Pd3Zn (space group P4/mmm) / LDA / average volume per atom: 13.7 Å^3/atom